DFT results

PBEsol on r2SCAN+rVV10 geometries gives the short-circuited TiN(111)/wz-Al0.67Sc0.33N(0001)/TiN(111) heterostructure with each electrode terminated by its Ti plane (8 cation planes thick, ordered alloy with zigzag chains of the rarer cation, rock-salt TiN strained to fit the film, single domain, with 1/3 F added for each outermost cation at its top interface, at the top electrode) (remark: the same calculation in r2SCAN+rVV10 missed its lab check; the electrode is strained by up to 5.6%; an interface reacted; a band edge is near the Fermi level in r2SCAN+rVV10, so carriers may spill into the film; includes any change in the interface's bonding) a switching-induced shift of the electron injection barrier (P away from minus toward the electrode) of -0.92 eV.
HSE06 gives the N_O defect in orthorhombic HfO2 [Pca21] (O sublattice position coordinated by 4 Hf atoms, mean separation 2.18 Å, total spin magnetization 0 μB (charge state +5), 1 μB (charge state +4), metastable state of the +4 defect) (remark: it has rearranged away from the named sites; one charge is never the lowest (negative U); an unsure charge correction; a lower structure may be missing; such values missed their lab check) a FWHM at 0 K of the luminescence from hole capture by a centre of charge +4 of 0.47 eV.
r2SCAN ΔSCF on r2SCAN+rVV10 geometries predicts that a Cl atom (bonded to Hf) of intact adsorbed HfCl4 on bare anatase TiO2(101) (coverage 0.86 per nm²) (remark: its lab check passed, but had no case like this) has a Cl 2p3/2 BE (vs. E_vac of the adsorbate-free surface, one-point calibration to experiment) of 203.44 eV.
r2SCAN ΔSCF on HSE06 geometries gives a Si atom (bonded to 5 O at 1.65 to 1.83 Å; 2.3 Å from the defect's centre; 1.1 Å into the amorphous SiO2 from the interface) at interstitial H (charge +1; 1.5 Å into the amorphous SiO2 from the interface) in a stack of layer of (001)-oriented m-HfO2 with an amorphous SiO2 underlayer (remark: atoms' shifts narrowly missed their lab check; one small model of the interface; the frozen core made Si's shifts 12% too large in test molecules) a Si 2p core-level shift relative to the same atom in the defect-free structure of 1.24 eV.
r2SCAN+rVV10 gives the polar Pca2₁ phase of HfO2 with 3.12 cat.% Al and 3.12 cat.% P (fully relaxed, single Hf30AlPO64 SQS) (remark: not checked against measurements; a more distorted form of the stress-free polar phase is lower) a ⟨ε∞⟩ of 4.62.
r2SCAN predicts that a free-standing (11-20) nanofilm (thickness 0.2 nm) of trigonal Ni2Al3 [P-3m1] (1 monolayer, 300 K, transport along [1-100]) (remark: not checked against measurements) has a ballistic Landauer conductance per width of 3.09 G₀/nm, an area-normalized ballistic conductance of 1.20 ×10¹⁵ S/m², a Sharvin conductance per unit area relative to the bulk value of 2.08 and a conductivity normalised by its bulk value at the same constant τ of 1.38.
PBEsol gives amorphous Ti60C15N25 (melt-quenched) (remark: some light atoms bonded to each other; not fully relaxed; a learned potential made the glass) an electronic DOS N(εF) per atom of 0.59 states/(eV atom).
r2SCAN gives an O atom (bonded to 1 In and 2 Ga; 2.67 Å from the defect) at an O vacancy (charge 0; the missing O was bonded to 3 Ga; nearest metals Ga at 1.4 Å, Ga at 1.6 Å, Ga at 2.3 Å, In at 3.2 Å and In at 3.7 Å) in amorphous ternary oxide containing indium and gallium in a mole ratio of 1 to 2 (remark: such values missed their lab check; a learned potential made the glass; includes a lasting rearrangement of the glass) a ¹⁷O quadrupole coupling constant (C_Q) of 5.26 MHz and an EFG tensor asymmetry of 0.82.
rev-vdW-DF2//r2SCAN+rVV10 predicts that the removal of one surface atom as GeF(g) on Ge(100)-(2×1):H (one H on each dimer atom) with 3.1 H per nm² replaced by F (cell area 1.28 nm²) (remark: not checked against measurements; an upper bound) has a ΔE_rem (minimum over sites found, any ligands supplied by the surface) of 4.19 eV.
rev-vdW-DF2 gives SiH2Cl2 adsorbed on Ni-terminated δ-Ni2Si(100) (axes b < a < c) precovered with 5.7 Cl per nm² (1.05 nm² cell) (remark: this method missed its lab check on clean surfaces; the layer rearranges into a higher form than its reference, and a lower one may exist) an E_ads (negative if bound) of -1.28 eV.
LDA on r2SCAN+rVV10 geometries predicts that a free-standing (101) film of 6 cation layers cut from polar orthorhombic (Pca21) Hf0.5Zr0.5O2 (polar axis c, Hf and Zr in alternate planes, 1×2 cell, with 1 × (O²⁻ added on the positive face and O²⁻ taken off on the negative face) per 74 Å² cell) (remark: not checked against measurements) has a vacuum level on the side the polarization points toward minus that on the opposite side of 0.32 eV.
harmonic transition-state theory on RPBE//rev-vdW-DF2 predicts that the reaction Ir(C2H4)2(Cp)* → Ir(C2H4)2* + (Cp)* on Ir(211) precovered with 7.7 NH per nm² (A = 1.82 nm²) (remark: may be too fast, as any rise to the separated fragments isn't counted) has a log10 of the reactive sticking coefficient at 300 °C, neglecting site blocking by the layer of -32.1.